Relaxed structures from a DFT study of these cases:
- H2 adsorbed on Cu2O(100) with 5.6 bridging OH per nm² (a model of copper's native oxide), carrying the product of Ru(C6H6)(chd) → C12H13Ru* + H* (by C-H scission, and then H2O leaves to the gas, taking the surface's OH with it)
- the reaction Ru(chd)(C6H5)* + H2 → Ru(C6H5)(H2)* + chd (with the co-reactant's H-H bond parted) on Cu2O(100) with 5.6 bridging OH per nm² (a model of copper's native oxide), carrying the product of Ru(C6H6)(chd) → C12H13Ru* + H* (by C-H scission, and then H2O leaves to the gas, taking the surface's OH with it)
- the reaction Ru(chd)(C6H5)* + H2 → RuH(C6H5)(chd·H)* on Cu2O(100) with 5.6 bridging OH per nm² (a model of copper's native oxide), carrying the product of Ru(C6H6)(chd) → C12H13Ru* + H* (by C-H scission, and then H2O leaves to the gas, taking the surface's OH with it)

They can include metastable forms and reference structures, such as a clean host or a free molecule. Learned potentials proposed many of the starting structures, and made any amorphous part.

A slab (C12Cu64H30O39Ru), relaxed in r2SCAN+rVV10 with the first 56 atoms held:
146
Lattice="11.9648 0 0 0 11.9648 0 0 0 30" pbc="T T F"
H 2.984 0.804 6.008
H 8.967 0.816 6.012
H 5.975 3.802 6.002
H 11.955 3.81 6.005
H 2.991 6.791 6.003
H 8.97 6.787 6
H -0.001 9.783 6.015
H 5.982 9.79 6.003
O 5.976 2.989 6.521
O 11.957 2.994 6.521
O 2.989 5.976 6.522
O 8.971 5.975 6.521
O 5.98 8.975 6.521
O 11.962 8.967 6.53
O 2.984 11.954 6.526
O 8.966 11.963 6.525
Cu 1.565 0.014 7.71
Cu 4.402 0.014 7.711
Cu 7.549 0.019 7.712
Cu 10.384 0.017 7.71
Cu 1.411 3.013 7.706
Cu 4.558 3.011 7.706
Cu 7.394 3.013 7.707
Cu 10.54 3.014 7.707
Cu 1.57 6.001 7.706
Cu 4.406 5.999 7.708
Cu 7.552 5.999 7.706
Cu 10.388 6.001 7.708
Cu 1.416 8.988 7.714
Cu 4.563 8.997 7.706
Cu 7.397 8.995 7.708
Cu 10.542 8.988 7.713
O 5.975 0.001 8.656
O 2.984 2.988 8.651
O 8.967 2.99 8.653
O 5.98 5.982 8.652
O 11.962 5.983 8.652
O 2.992 8.972 8.655
O 8.968 8.971 8.656
O 11.957 11.963 8.655
Cu 2.983 1.487 9.714
Cu 5.978 1.505 9.71
Cu 8.969 1.488 9.714
Cu 11.958 1.503 9.708
Cu 2.985 4.491 9.708
Cu 5.98 4.481 9.716
Cu 8.97 4.493 9.71
Cu 11.96 4.482 9.714
Cu 2.989 7.469 9.715
Cu 5.978 7.486 9.708
Cu 8.969 7.469 9.718
Cu 11.961 7.485 9.71
Cu 2.986 10.476 9.71
Cu 5.977 10.464 9.717
Cu 8.969 10.476 9.71
Cu 11.958 10.46 9.715
O 0.041 2.99 10.784
O 5.939 2.991 10.797
O 2.927 5.978 10.788
O 9.067 5.977 10.792
O 0.023 8.967 10.803
O 5.86 8.971 10.787
O 3.048 11.963 10.79
O 8.969 11.963 10.774
Cu 7.468 2.964 11.827
Cu 10.509 2.95 11.84
Cu 4.455 5.97 11.812
Cu 7.523 5.966 11.79
Cu 7.4 8.974 11.787
Cu 10.471 8.966 11.846
Cu 1.539 11.92 11.823
Cu 10.493 11.943 11.79
Cu 7.496 0.004 11.859
Cu 1.495 2.944 11.9
Cu 4.454 2.977 11.895
Cu 1.49 6.008 11.936
Cu 10.548 5.99 11.9
Cu 4.395 9.037 11.916
Cu 4.516 11.96 11.905
Cu 1.444 9.001 11.979
O 5.999 5.958 12.814
O 8.913 9.002 12.826
O 0.023 11.823 12.824
O 8.992 2.919 12.869
O 6.037 0.024 12.955
O 2.962 2.945 12.991
O 0.031 6.04 13.047
O 2.936 9.096 13.046
Cu 8.909 7.389 13.731
Cu 6.097 4.419 13.813
Cu 8.994 4.496 13.805
Cu 3.234 7.454 13.829
Cu 6.046 7.525 13.78
Cu 11.689 7.768 13.785
Cu 11.695 10.252 13.846
Cu 6.08 10.374 13.844
Cu 8.928 10.605 13.764
Cu 0.02 1.358 13.917
Cu 9.061 1.382 13.875
Cu 6.154 1.629 13.858
Cu 11.934 4.392 13.86
Cu 3.138 4.546 13.871
Cu 3.367 1.458 13.986
Cu 3.254 10.642 14.08
O 8.848 5.955 14.914
O 0 2.906 14.96
O 3.298 6.007 14.988
O 6.095 8.921 14.995
O 6.19 3.048 15.051
H 1.755 10.589 15.106
O 9.088 11.936 15.063
O 3.806 0.121 15.171
H 0.706 0.255 15.221
H 4.766 0.14 15.293
H 1.637 8.397 15.333
H 4.157 5.972 15.428
C 11.514 9.058 15.395
H 11.172 2.9 15.509
H 7.043 3.083 15.502
H 9.594 6.044 15.524
H 6.925 8.894 15.487
H 9.98 11.836 15.45
C 0.654 8.203 15.755
H 9.409 9.355 15.835
C 10.281 8.746 16.06
Ru 0.515 10.939 16.141
C 0.532 7.171 16.706
H 1.393 6.545 16.908
C 10.183 7.764 17.027
H 1.631 1.385 17.116
H 11.075 1.206 17.286
C 11.291 6.96 17.344
C 1.167 0.49 17.511
H 9.24 7.611 17.541
H 2.948 11.278 17.486
C 11.705 0.385 17.611
C 1.895 11.266 17.744
H 10.09 10.997 17.956
C 11.169 11.114 17.997
H 11.196 6.178 18.09
H 1.848 9.288 18.533
C 1.468 10.277 18.803
H 11.538 9.203 18.883
C 11.899 10.229 18.983
H 1.956 10.537 19.751
H 11.629 10.542 19.999

A slab (C12Cu64H30O39Ru), relaxed in r2SCAN+rVV10 with the first 56 atoms held:
146
Lattice="11.9648 0 0 0 11.9648 0 0 0 30" pbc="T T F"
H 2.984 0.804 6.008
H 8.967 0.816 6.012
H 5.975 3.802 6.002
H 11.955 3.81 6.005
H 2.991 6.791 6.003
H 8.97 6.787 6
H -0.001 9.783 6.015
H 5.982 9.79 6.003
O 5.976 2.989 6.521
O 11.957 2.994 6.521
O 2.989 5.976 6.522
O 8.971 5.975 6.521
O 5.98 8.975 6.521
O 11.962 8.967 6.53
O 2.984 11.954 6.526
O 8.966 11.963 6.525
Cu 1.565 0.014 7.71
Cu 4.402 0.014 7.711
Cu 7.549 0.019 7.712
Cu 10.384 0.017 7.71
Cu 1.411 3.013 7.706
Cu 4.558 3.011 7.706
Cu 7.394 3.013 7.707
Cu 10.54 3.014 7.707
Cu 1.57 6.001 7.706
Cu 4.406 5.999 7.708
Cu 7.552 5.999 7.706
Cu 10.388 6.001 7.708
Cu 1.416 8.988 7.714
Cu 4.563 8.997 7.706
Cu 7.397 8.995 7.708
Cu 10.542 8.988 7.713
O 5.975 0.001 8.656
O 2.984 2.988 8.651
O 8.967 2.99 8.653
O 5.98 5.982 8.652
O 11.962 5.983 8.652
O 2.992 8.972 8.655
O 8.968 8.971 8.656
O 11.957 11.963 8.655
Cu 2.983 1.487 9.714
Cu 5.978 1.505 9.71
Cu 8.969 1.488 9.714
Cu 11.958 1.503 9.708
Cu 2.985 4.491 9.708
Cu 5.98 4.481 9.716
Cu 8.97 4.493 9.71
Cu 11.96 4.482 9.714
Cu 2.989 7.469 9.715
Cu 5.978 7.486 9.708
Cu 8.969 7.469 9.718
Cu 11.961 7.485 9.71
Cu 2.986 10.476 9.71
Cu 5.977 10.464 9.717
Cu 8.969 10.476 9.71
Cu 11.958 10.46 9.715
O 6.039 2.99 10.793
O 11.959 2.991 10.783
O 2.946 5.977 10.793
O 9.022 5.973 10.794
O 0.004 8.973 10.789
O 5.885 8.97 10.777
O 2.933 11.962 10.795
O 9.041 11.963 10.792
Cu 4.468 0.01 11.814
Cu 1.513 2.994 11.812
Cu 4.523 2.996 11.835
Cu 7.508 5.942 11.838
Cu 4.46 5.955 11.844
Cu 7.402 8.933 11.798
Cu 10.445 8.967 11.823
Cu 7.512 11.956 11.813
Cu 10.505 2.945 11.9
Cu 7.535 2.96 11.876
Cu 10.502 6.036 11.894
Cu 1.479 6.066 11.908
Cu 1.467 8.994 11.906
Cu 4.41 8.967 11.874
Cu 1.476 11.892 11.927
Cu 10.502 11.907 11.921
O 5.996 0.001 12.847
O 8.91 8.893 12.833
O 3.007 3.011 12.871
O 5.989 5.927 12.874
O 9.021 2.908 12.978
O 0 6.185 13.005
O 2.948 8.988 12.992
O 0.002 11.832 13.036
Cu 0.214 1.535 13.779
Cu 3.161 1.453 13.833
Cu 6.038 1.566 13.819
Cu 6.029 4.371 13.847
Cu 0.161 4.558 13.829
Cu 8.899 7.313 13.783
Cu 5.969 7.502 13.819
Cu 11.852 7.876 13.826
Cu 5.976 10.376 13.784
Cu 8.798 10.478 13.759
Cu 8.89 1.32 13.898
Cu 9.02 4.499 13.893
Cu 3.048 4.566 13.853
Cu 3.087 7.391 13.888
Cu 3.202 10.58 13.87
Cu 11.767 10.265 14.052
O 0.464 3.044 14.824
O 3.345 0.048 15.025
O 6.035 2.959 15.043
O 8.95 5.945 15.04
O 5.897 8.948 14.968
O 8.702 11.829 15.024
O 3.088 5.966 15.061
H 4.227 0.074 15.418
H 6.866 2.959 15.535
H 9.777 6.022 15.534
C 11.728 8.948 15.467
H 3.918 5.942 15.554
H 6.66 8.967 15.557
H 9.472 11.68 15.597
H 11.946 2.997 15.657
H 9.549 8.865 15.673
H 10.937 1.003 15.823
H 1.908 9.186 15.78
H 1.411 0.451 16.153
C 10.495 8.832 16.209
C 0.956 8.994 16.268
C 11.325 0.641 16.776
H 7.572 10.545 16.865
C 0.747 0.378 17.009
Ru 11.571 10.512 17.215
H 7.293 10.132 17.421
C 10.473 8.602 17.605
C 0.952 8.808 17.673
H 9.381 0.335 17.77
C 10.462 0.269 17.845
H 9.528 8.497 18.123
H 1.877 8.844 18.231
C 1.375 0.766 18.332
H 1.59 1.843 18.337
C 11.684 8.606 18.334
H 2.341 0.264 18.42
C 11.161 11.681 18.966
H 11.662 8.506 19.412
C 0.452 0.38 19.494
H 10.543 11.201 19.723
H 0.181 1.258 20.095
H 0.956 11.654 20.174

A slab (C12Cu64H28O39Ru), relaxed in r2SCAN+rVV10 with the first 56 atoms held:
144
Lattice="11.9648 0 0 0 11.9648 0 0 0 30" pbc="T T F"
H 2.984 0.804 6.008
H 8.967 0.816 6.012
H 5.975 3.802 6.002
H 11.955 3.81 6.005
H 2.991 6.791 6.003
H 8.97 6.787 6
H -0.001 9.783 6.015
H 5.982 9.79 6.003
O 5.976 2.989 6.521
O 11.957 2.994 6.521
O 2.989 5.976 6.522
O 8.971 5.975 6.521
O 5.98 8.975 6.521
O 11.962 8.967 6.53
O 2.984 11.954 6.526
O 8.966 11.963 6.525
Cu 1.565 0.014 7.71
Cu 4.402 0.014 7.711
Cu 7.549 0.019 7.712
Cu 10.384 0.017 7.71
Cu 1.411 3.013 7.706
Cu 4.558 3.011 7.706
Cu 7.394 3.013 7.707
Cu 10.54 3.014 7.707
Cu 1.57 6.001 7.706
Cu 4.406 5.999 7.708
Cu 7.552 5.999 7.706
Cu 10.388 6.001 7.708
Cu 1.416 8.988 7.714
Cu 4.563 8.997 7.706
Cu 7.397 8.995 7.708
Cu 10.542 8.988 7.713
O 5.975 0.001 8.656
O 2.984 2.988 8.651
O 8.967 2.99 8.653
O 5.98 5.982 8.652
O 11.962 5.983 8.652
O 2.992 8.972 8.655
O 8.968 8.971 8.656
O 11.957 11.963 8.655
Cu 2.983 1.487 9.714
Cu 5.978 1.505 9.71
Cu 8.969 1.488 9.714
Cu 11.958 1.503 9.708
Cu 2.985 4.491 9.708
Cu 5.98 4.481 9.716
Cu 8.97 4.493 9.71
Cu 11.96 4.482 9.714
Cu 2.989 7.469 9.715
Cu 5.978 7.486 9.708
Cu 8.969 7.469 9.718
Cu 11.961 7.485 9.71
Cu 2.986 10.476 9.71
Cu 5.977 10.464 9.717
Cu 8.969 10.476 9.71
Cu 11.958 10.46 9.715
O 6.035 2.991 10.793
O 11.959 2.99 10.784
O 2.948 5.977 10.792
O 9.019 5.972 10.795
O 0.011 8.973 10.789
O 5.892 8.97 10.777
O 2.927 11.962 10.794
O 9.04 11.963 10.793
Cu 4.463 0.006 11.81
Cu 1.51 2.99 11.817
Cu 4.519 2.994 11.836
Cu 7.505 5.944 11.839
Cu 4.461 5.958 11.845
Cu 7.411 8.933 11.798
Cu 10.453 8.966 11.824
Cu 7.508 11.953 11.809
Cu 10.504 2.939 11.899
Cu 7.531 2.956 11.875
Cu 10.502 6.031 11.89
Cu 1.48 6.06 11.906
Cu 1.472 8.992 11.907
Cu 4.419 8.966 11.878
Cu 1.472 11.888 11.929
Cu 10.499 11.904 11.923
O 8.919 8.892 12.834
O 5.99 11.958 12.843
O 3.003 3.005 12.877
O 5.988 5.938 12.878
O 9.019 2.897 12.975
O 0.001 6.171 13.001
O 2.954 8.985 12.991
O 0 11.823 13.039
Cu 3.163 1.447 13.837
Cu 0.201 1.528 13.782
Cu 6.03 1.562 13.811
Cu 6.023 4.375 13.843
Cu 0.15 4.545 13.828
Cu 8.904 7.307 13.778
Cu 5.989 7.512 13.827
Cu 11.862 7.865 13.818
Cu 5.991 10.371 13.787
Cu 8.794 10.474 13.764
Cu 8.877 1.312 13.899
Cu 9.019 4.489 13.888
Cu 3.048 4.562 13.855
Cu 3.09 7.389 13.889
Cu 3.211 10.574 13.874
Cu 11.772 10.254 14.052
O 0.438 3.034 14.834
O 3.353 0.042 15.028
O 6.025 2.958 15.032
O 8.954 5.937 15.034
O 5.955 8.952 14.989
O 8.662 11.823 15.024
O 3.089 5.964 15.06
H 4.236 0.071 15.419
H 6.853 2.956 15.529
H 9.782 6.011 15.525
C 11.739 8.931 15.461
H 6.759 8.966 15.523
H 3.918 5.939 15.555
H 9.412 11.676 15.623
H 11.893 2.987 15.65
H 9.56 8.846 15.661
H 10.908 0.96 15.818
H 1.918 9.163 15.779
H 1.389 0.426 16.115
C 10.504 8.812 16.201
C 0.965 8.969 16.265
C 11.312 0.604 16.767
C 0.738 0.354 16.982
Ru 11.58 10.482 17.215
C 10.479 8.568 17.594
C 0.958 8.774 17.668
H 9.385 0.291 17.793
C 10.467 0.233 17.851
H 9.534 8.456 18.111
H 1.883 8.805 18.228
C 1.386 0.755 18.29
H 1.599 1.832 18.284
C 11.688 8.571 18.326
H 2.355 0.255 18.367
C 11.189 11.659 18.965
H 11.664 8.463 19.404
C 0.481 0.375 19.469
H 10.586 11.181 19.736
H 0.211 1.258 20.062
H 1 11.662 20.152

A slab (C12Cu64H30O39Ru), relaxed in r2SCAN+rVV10 with the first 56 atoms held:
146
Lattice="11.9648 0 0 0 11.9648 0 0 0 30" pbc="T T F"
H 2.984 0.804 6.008
H 8.967 0.816 6.012
H 5.975 3.802 6.002
H 11.955 3.81 6.005
H 2.991 6.791 6.003
H 8.97 6.787 6
H -0.001 9.783 6.015
H 5.982 9.79 6.003
O 5.976 2.989 6.521
O 11.957 2.994 6.521
O 2.989 5.976 6.522
O 8.971 5.975 6.521
O 5.98 8.975 6.521
O 11.962 8.967 6.53
O 2.984 11.954 6.526
O 8.966 11.963 6.525
Cu 1.565 0.014 7.71
Cu 4.402 0.014 7.711
Cu 7.549 0.019 7.712
Cu 10.384 0.017 7.71
Cu 1.411 3.013 7.706
Cu 4.558 3.011 7.706
Cu 7.394 3.013 7.707
Cu 10.54 3.014 7.707
Cu 1.57 6.001 7.706
Cu 4.406 5.999 7.708
Cu 7.552 5.999 7.706
Cu 10.388 6.001 7.708
Cu 1.416 8.988 7.714
Cu 4.563 8.997 7.706
Cu 7.397 8.995 7.708
Cu 10.542 8.988 7.713
O 5.975 0.001 8.656
O 2.984 2.988 8.651
O 8.967 2.99 8.653
O 5.98 5.982 8.652
O 11.962 5.983 8.652
O 2.992 8.972 8.655
O 8.968 8.971 8.656
O 11.957 11.963 8.655
Cu 2.983 1.487 9.714
Cu 5.978 1.505 9.71
Cu 8.969 1.488 9.714
Cu 11.958 1.503 9.708
Cu 2.985 4.491 9.708
Cu 5.98 4.481 9.716
Cu 8.97 4.493 9.71
Cu 11.96 4.482 9.714
Cu 2.989 7.469 9.715
Cu 5.978 7.486 9.708
Cu 8.969 7.469 9.718
Cu 11.961 7.485 9.71
Cu 2.986 10.476 9.71
Cu 5.977 10.464 9.717
Cu 8.969 10.476 9.71
Cu 11.958 10.46 9.715
O 6.032 2.99 10.793
O 11.948 2.991 10.781
O 2.971 5.976 10.791
O 8.999 5.972 10.794
O 0.009 8.973 10.789
O 5.905 8.971 10.779
O 2.928 11.963 10.796
O 9.036 11.962 10.796
Cu 4.457 0.005 11.822
Cu 1.496 2.99 11.823
Cu 4.52 2.985 11.84
Cu 7.492 5.941 11.85
Cu 7.416 8.942 11.811
Cu 10.45 8.966 11.825
Cu 7.509 11.951 11.823
Cu 7.524 2.945 11.879
Cu 10.487 2.938 11.89
Cu 4.476 5.96 11.851
Cu 10.489 6.038 11.878
Cu 1.492 6.066 11.884
Cu 1.481 8.996 11.897
Cu 4.431 8.973 11.876
Cu 1.471 11.896 11.929
Cu 10.499 11.905 11.923
O 8.923 8.894 12.848
O 3.001 2.997 12.873
O 5.986 5.935 12.906
O 5.985 11.96 12.851
O 9.011 2.888 12.975
O 0.006 6.19 12.963
O 2.965 8.993 12.983
O 0.002 11.83 13.04
Cu 3.076 1.439 13.844
Cu 0.127 1.565 13.76
Cu 6.02 1.55 13.833
Cu 0.107 4.572 13.803
Cu 3.046 4.559 13.84
Cu 8.879 7.302 13.78
Cu 5.981 7.52 13.84
Cu 11.89 7.873 13.792
Cu 5.977 10.385 13.807
Cu 8.847 10.46 13.806
Cu 8.924 1.313 13.922
Cu 6.018 4.364 13.86
Cu 8.978 4.481 13.881
Cu 3.082 7.39 13.876
Cu 3.146 10.591 13.872
Cu 11.784 10.233 14.013
O 0.14 3.071 14.856
O 5.996 2.946 15.048
O 8.898 5.925 15.029
O 3.073 5.959 15.046
O 5.929 8.963 14.998
O 8.743 11.822 15.038
O 3.186 0.046 15.059
H 0.918 3.057 15.427
H 4.049 0.084 15.494
H 3.898 5.938 15.547
H 9.717 5.977 15.54
C 11.788 8.94 15.456
H 6.721 8.985 15.55
H 11.485 0.638 15.579
H 6.814 2.938 15.562
H 9.62 8.677 15.654
H 9.472 11.698 15.673
H 1.972 9.167 15.755
C 10.569 8.663 16.18
C 1.026 8.928 16.235
C 11.399 0.491 16.658
H 10.29 2.314 16.711
H 1.593 0.037 16.827
C 0.644 0.156 17.34
C 10.401 1.422 17.342
Ru 11.484 10.356 17.31
H 9.409 0.973 17.429
C 10.58 8.329 17.556
C 1.01 8.733 17.63
H 10.146 10.865 17.997
H 9.643 8.13 18.061
H 1.933 8.814 18.192
C 11.771 8.383 18.302
H 11.751 2.538 18.564
C 10.918 1.842 18.717
C 0.416 11.772 18.706
H 1.256 11.344 19.249
H 10.145 2.384 19.268
H 11.768 8.181 19.364
C 11.441 0.665 19.541
H 10.617 0.075 19.947
H 0.03 1.056 20.402

A slab (C12Cu64H30O39Ru), relaxed in r2SCAN+rVV10 with the first 56 atoms held:
146
Lattice="11.9648 0 0 0 11.9648 0 0 0 30" pbc="T T F"
H 2.984 0.804 6.008
H 8.967 0.816 6.012
H 5.975 3.802 6.002
H 11.955 3.81 6.005
H 2.991 6.791 6.003
H 8.97 6.787 6
H -0.001 9.783 6.015
H 5.982 9.79 6.003
O 5.976 2.989 6.521
O 11.957 2.994 6.521
O 2.989 5.976 6.522
O 8.971 5.975 6.521
O 5.98 8.975 6.521
O 11.962 8.967 6.53
O 2.984 11.954 6.526
O 8.966 11.963 6.525
Cu 1.565 0.014 7.71
Cu 4.402 0.014 7.711
Cu 7.549 0.019 7.712
Cu 10.384 0.017 7.71
Cu 1.411 3.013 7.706
Cu 4.558 3.011 7.706
Cu 7.394 3.013 7.707
Cu 10.54 3.014 7.707
Cu 1.57 6.001 7.706
Cu 4.406 5.999 7.708
Cu 7.552 5.999 7.706
Cu 10.388 6.001 7.708
Cu 1.416 8.988 7.714
Cu 4.563 8.997 7.706
Cu 7.397 8.995 7.708
Cu 10.542 8.988 7.713
O 5.975 0.001 8.656
O 2.984 2.988 8.651
O 8.967 2.99 8.653
O 5.98 5.982 8.652
O 11.962 5.983 8.652
O 2.992 8.972 8.655
O 8.968 8.971 8.656
O 11.957 11.963 8.655
Cu 2.983 1.487 9.714
Cu 5.978 1.505 9.71
Cu 8.969 1.488 9.714
Cu 11.958 1.503 9.708
Cu 2.985 4.491 9.708
Cu 5.98 4.481 9.716
Cu 8.97 4.493 9.71
Cu 11.96 4.482 9.714
Cu 2.989 7.469 9.715
Cu 5.978 7.486 9.708
Cu 8.969 7.469 9.718
Cu 11.961 7.485 9.71
Cu 2.986 10.476 9.71
Cu 5.977 10.464 9.717
Cu 8.969 10.476 9.71
Cu 11.958 10.46 9.715
O 0.016 2.988 10.776
O 6.001 2.991 10.787
O 2.905 5.978 10.787
O 8.984 5.977 10.797
O 6.063 8.97 10.787
O 11.949 8.971 10.792
O 2.886 11.962 10.794
O 9.028 11.962 10.794
Cu 4.433 -0.001 11.794
Cu 1.506 2.954 11.838
Cu 4.49 2.962 11.834
Cu 7.509 3 11.842
Cu 4.426 5.975 11.821
Cu 7.46 5.968 11.832
Cu 4.535 8.984 11.811
Cu 7.49 11.947 11.799
Cu 10.517 2.99 11.871
Cu 1.424 6.014 11.89
Cu 10.449 6.012 11.912
Cu 10.5 8.922 11.927
Cu 1.488 9.005 11.859
Cu 7.546 8.959 11.889
Cu 1.432 11.881 11.939
Cu 10.476 11.892 11.925
O 5.964 11.957 12.819
O 2.992 2.929 12.899
O 9.017 3.011 12.91
O 5.938 5.966 12.868
O 3.029 9.04 12.86
O 11.92 6.078 13.006
O 9.017 8.926 13.013
O 11.92 11.773 13.053
Cu 0.14 1.467 13.823
Cu 8.705 1.465 13.835
Cu 5.924 1.564 13.789
Cu 5.897 4.39 13.82
Cu 0.154 4.462 13.843
Cu 3.014 4.519 13.813
Cu 3.014 7.447 13.787
Cu 5.92 7.544 13.816
Cu 0.259 7.793 13.761
Cu 5.958 10.388 13.79
Cu 3.18 10.607 13.816
Cu 3.086 1.383 13.882
Cu 8.775 4.546 13.878
Cu 8.695 7.319 13.862
Cu 8.746 10.512 13.929
Cu 11.957 10.182 14.052
O 8.302 0.058 14.936
O 0.395 2.962 14.882
O 2.984 5.987 14.922
O 5.831 2.967 15.005
O 5.863 8.975 14.995
O 8.512 5.919 15.084
O 3.207 11.952 15.091
H 10.289 7.777 15.442
H 4.071 0.019 15.522
H 6.629 2.967 15.549
H 3.749 5.998 15.509
C 0.217 8.874 15.469
H 6.654 8.968 15.548
H 11.832 2.96 15.687
H 9.251 5.929 15.704
H 2.297 9.474 15.741
H 8.952 11.912 15.654
H 0.949 0.18 15.972
C 11.179 7.999 16.026
H 9.117 9.826 16.031
C 1.509 8.819 16.106
H 10.594 1.144 16.183
Ru 10.699 10.249 16.444
H 9.338 9.353 16.846
C 0.31 11.795 16.779
C 10.966 0.381 16.866
C 11.47 7.172 17.146
C 1.768 8 17.174
H 10.695 6.524 17.544
H 2.76 7.99 17.612
C 0.757 7.171 17.705
H 1.935 10.868 17.816
C 10.11 11.753 17.833
H 9.074 0.095 17.939
C 1.04 11.443 18.059
H 1.391 0.404 18.53
H 0.976 6.525 18.547
C 10.673 10.638 18.541
C 0.137 10.655 19.02
H 0.484 9.621 19.101
H 9.989 10.06 19.156
H 0.18 11.073 20.035

A slab (C12Cu64H30O39Ru), relaxed in r2SCAN+rVV10 with the first 56 atoms held:
146
Lattice="11.9648 0 0 0 11.9648 0 0 0 30" pbc="T T F"
H 2.984 0.804 6.008
H 8.967 0.816 6.012
H 5.975 3.802 6.002
H 11.955 3.81 6.005
H 2.991 6.791 6.003
H 8.97 6.787 6
H -0.001 9.783 6.015
H 5.982 9.79 6.003
O 5.976 2.989 6.521
O 11.957 2.994 6.521
O 2.989 5.976 6.522
O 8.971 5.975 6.521
O 5.98 8.975 6.521
O 11.962 8.967 6.53
O 2.984 11.954 6.526
O 8.966 11.963 6.525
Cu 1.565 0.014 7.71
Cu 4.402 0.014 7.711
Cu 7.549 0.019 7.712
Cu 10.384 0.017 7.71
Cu 1.411 3.013 7.706
Cu 4.558 3.011 7.706
Cu 7.394 3.013 7.707
Cu 10.54 3.014 7.707
Cu 1.57 6.001 7.706
Cu 4.406 5.999 7.708
Cu 7.552 5.999 7.706
Cu 10.388 6.001 7.708
Cu 1.416 8.988 7.714
Cu 4.563 8.997 7.706
Cu 7.397 8.995 7.708
Cu 10.542 8.988 7.713
O 5.975 0.001 8.656
O 2.984 2.988 8.651
O 8.967 2.99 8.653
O 5.98 5.982 8.652
O 11.962 5.983 8.652
O 2.992 8.972 8.655
O 8.968 8.971 8.656
O 11.957 11.963 8.655
Cu 2.983 1.487 9.714
Cu 5.978 1.505 9.71
Cu 8.969 1.488 9.714
Cu 11.958 1.503 9.708
Cu 2.985 4.491 9.708
Cu 5.98 4.481 9.716
Cu 8.97 4.493 9.71
Cu 11.96 4.482 9.714
Cu 2.989 7.469 9.715
Cu 5.978 7.486 9.708
Cu 8.969 7.469 9.718
Cu 11.961 7.485 9.71
Cu 2.986 10.476 9.71
Cu 5.977 10.464 9.717
Cu 8.969 10.476 9.71
Cu 11.958 10.46 9.715
O 6.038 2.99 10.793
O 11.955 2.99 10.784
O 2.95 5.977 10.793
O 9.018 5.973 10.795
O 0.014 8.973 10.789
O 5.892 8.97 10.777
O 2.926 11.962 10.794
O 9.037 11.963 10.794
Cu 4.461 0.007 11.81
Cu 1.506 2.998 11.816
Cu 4.52 3.001 11.833
Cu 7.505 5.944 11.841
Cu 4.462 5.959 11.846
Cu 7.411 8.936 11.797
Cu 10.454 8.966 11.82
Cu 7.506 11.954 11.811
Cu 10.501 2.941 11.9
Cu 7.532 2.956 11.878
Cu 10.502 6.028 11.89
Cu 1.482 6.056 11.907
Cu 1.475 8.984 11.908
Cu 4.422 8.961 11.881
Cu 1.47 11.887 11.926
Cu 10.498 11.903 11.923
O 8.92 8.897 12.831
O 5.986 11.959 12.844
O 3.003 3.024 12.87
O 5.989 5.937 12.881
O 9.018 2.901 12.979
O 0.002 6.163 13.001
O 2.957 8.971 12.993
O 0 11.819 13.038
Cu 0.194 1.52 13.79
Cu 3.153 1.464 13.826
Cu 6.026 1.562 13.814
Cu 6.026 4.374 13.846
Cu 0.148 4.536 13.83
Cu 8.905 7.31 13.774
Cu 6 7.513 13.827
Cu 11.855 7.859 13.812
Cu 5.995 10.373 13.788
Cu 8.803 10.482 13.76
Cu 8.888 1.316 13.904
Cu 9.019 4.493 13.891
Cu 3.054 4.571 13.862
Cu 3.1 7.383 13.901
Cu 3.195 10.569 13.864
Cu 11.777 10.247 14.048
O 0.43 3.027 14.84
O 3.313 0.049 15.002
O 6.024 2.957 15.034
O 8.952 5.943 15.034
O 5.986 8.953 14.991
O 8.684 11.825 15.027
O 3.103 5.963 15.078
H 4.176 0.067 15.436
H 6.852 2.952 15.531
H 9.779 6.02 15.528
C 11.727 8.925 15.456
H 6.804 8.969 15.503
H 3.934 5.935 15.567
H 9.547 8.866 15.65
H 9.437 11.678 15.621
H 11.883 2.986 15.655
H 10.958 0.936 15.848
H 1.908 9.128 15.784
H 1.428 0.386 16.199
C 10.489 8.809 16.191
C 0.952 8.935 16.263
C 11.337 0.571 16.804
H 4.355 9.698 16.801
C 0.757 0.311 17.05
Ru 11.578 10.445 17.236
H 3.906 10.08 17.259
C 10.457 8.541 17.58
C 0.938 8.713 17.662
H 9.385 0.26 17.784
C 10.465 0.196 17.866
H 9.509 8.432 18.092
H 1.862 8.719 18.224
C 11.665 8.511 18.314
C 1.371 0.7 18.379
H 1.574 1.779 18.389
H 2.342 0.209 18.475
C 11.156 11.603 18.991
H 11.638 8.382 19.389
C 0.442 0.302 19.532
H 10.532 11.122 19.742
H 0.164 1.174 20.138
H 0.945 11.573 20.21
